Computed values

r²SCAN gives CrRhPt4 [Fddd] a largest local spin moment inside an integration sphere of 3.02 μ_B. r²SCAN gives CrNi3 [I4/mmm] a formation energy per atom of 0.0 eV atom⁻¹. HSE06 predicts that C9H11N3S2 [P-1] has a calculated band-gap energy of 3.1 eV. r²SCAN predicts that Rb4Hg3F10 [I4/mmm] has a cell volume per atom of 19 Å3/atom. HSE06 predicts that Na3Tl3PbCl8 [R-3m] has a calculated band-gap energy of 3.8 eV. r2SCAN+rVV10 gives C14H15BrClN3O3 [P-1] a mean Bader charge on carbon atoms of 0.39 e, a mean Bader charge on hydrogen atoms of 0.09 e, a mean Bader charge on oxygen atoms of -1.23 e, a mean Bader charge on nitrogen atoms of -0.98 e, a mean Bader charge on bromine atoms of -0.04 e and a mean Bader charge on chlorine atoms of -0.21 e. r²SCAN gives RbHo2Cu3S5 [Cmcm] a mean Rb Bader volume of 25.2 Å^3, a mean Ho Bader volume of 14.6 Å^3, a mean Cu Bader volume of 13.9 Å^3 and a mean S Bader volume of 25.5 Å^3. r²SCAN predicts that HfVGa [I4/mmm] has a Fermi-level DOS projected onto Hf 5d orbitals (per eV per Hf atom) of 0.65, a Fermi-level DOS projected onto V 3d orbitals (per eV per V atom) of 0.41, a Fermi-level DOS projected onto Ga 4s orbitals (per eV per Ga atom) of 0.007 and a Fermi-level DOS projected onto Ga 4p orbitals (per eV per Ga atom) of 0.13.